GGA-PBEsol predicts that the (11-20) surface of wurtzite InSb in P63mc (9.2 Å film) has a mean distance to the nearest neighbour of 2.803 Å, a distance between the film's outermost nuclei of 7.441 Å and a shortest distance between two atoms of 2.789 Å.
GGA-PBE gives the Ta₂O₅(010) surface in Pmmn (film 6.6 angstroms in thickness) a mean distance to the nearest neighbour of 1.940 Å, a distance between the film's outermost nuclei of 4.561 Å and a shortest distance between two atoms of 1.892 Å.
GGA-PBE gives the InLiO(110) surface in P4/mmm (film 4.3 angstroms in thickness) a mean distance to the nearest neighbour of 2.127 Å, a distance between the film's outermost nuclei of 2.409 Å and a shortest distance between two atoms of 2.061 Å.
GGA-PBEsol gives the ordered NiGe₀.₅Si₀.₅(010) surface in Pmn2₁ (film 15.8 angstroms in thickness) a mean distance to the nearest neighbour of 2.301 Å, a distance between the film's outermost nuclei of 14.94 Å and a shortest distance between two atoms of 2.246 Å.
rVV10 gives a two-dimensional crystal of BN in P-6m2 (1L nanosheet) a mean distance to the nearest neighbour of 1.455 Å, a height between the outermost atoms of 0.000 Å and a lattice constant a of 2.521 Å.
GGA-PBE predicts that the CoWP(001) surface in Pnma (film 10.1 angstroms in thickness) has a mean distance to the nearest neighbour of 2.259 Å, a distance between the film's outermost nuclei of 8.856 Å and a shortest distance between two atoms of 2.164 Å.
GGA-PBEsol predicts that a (110)-oriented film of BeFeNiSi (approx. thickness 8 Å, Ga instead of the outermost Be) has a mean distance to the nearest neighbour of 2.300 Å, a height between the outermost atoms of 6.877 Å and a distance from a replaced site to the nearest atom of the rest of the film of 2.407 Å.
GGA-PBE predicts that a (110)-oriented film of RhAl (approx. thickness 8 Å, Fe instead of the outermost Al) has a mean distance to the nearest neighbour of 2.554 Å, a height between the outermost atoms of 6.444 Å and a distance from a replaced site to the nearest atom of the rest of the film of 2.612 Å.
GGA-PBEsol gives the Fe₂Ni(010) surface in Immm (film 8.4 angstroms in thickness) a mean distance to the nearest neighbour of 2.440 Å, a distance between the film's outermost nuclei of 6.744 Å and a shortest distance between two atoms of 2.419 Å.
GGA-PBE predicts that the In₄NPAs₂(010) surface in Cm (film 6.2 angstroms in thickness) has a mean distance to the nearest neighbour of 2.381 Å, a distance between the film's outermost nuclei of 4.908 Å and a shortest distance between two atoms of 2.100 Å.
GGA-PBEsol predicts that a (100)-oriented film of InGaAlAs₃ (approximately 8 Å in thickness, {100}-oriented in the parent tetragonal frame, antimony in place of the outermost arsenic) has a mean distance to the nearest neighbour of 2.518 Å, a height between the outermost atoms of 7.308 Å and a distance from a replaced site to the nearest atom of the rest of the film of 2.592 Å.
GGA-PBEsol gives the ordered Cd₀.₅Zn₀.₅S₀.₇₅Te₀.₂₅(11-20) surface in P3m1 (film 6.1 angstroms in thickness) a mean distance to the nearest neighbour of 2.376 Å, a distance between the film's outermost nuclei of 5.044 Å and a shortest distance between two atoms of 2.243 Å.
GGA-PBE predicts that the CuSn₄(010) surface in Ccce (film 6.0 angstroms in thickness) has a mean distance to the nearest neighbour of 2.761 Å, a distance between the film's outermost nuclei of 2.800 Å and a shortest distance between two atoms of 2.761 Å.
GGA-PBEsol predicts that the OsSnS(100) surface in Pmn2₁ (film 6.1 angstroms in thickness) has a mean distance to the nearest neighbour of 2.363 Å, a distance between the film's outermost nuclei of 4.730 Å and a shortest distance between two atoms of 2.228 Å.
GGA-PBE predicts that the CoFe(010) surface in Cmmm (film 8.1 angstroms in thickness) has a mean distance to the nearest neighbour of 2.415 Å, a distance between the film's outermost nuclei of 6.187 Å and a shortest distance between two atoms of 2.376 Å.
GGA-PBEsol gives the ordered Hf₀.₅Zr₀.₅N(11-20) surface in P-6m2 (film 4.7 angstroms in thickness) a mean distance to the nearest neighbour of 2.102 Å, a distance between the film's outermost nuclei of 3.034 Å and a shortest distance between two atoms of 2.047 Å.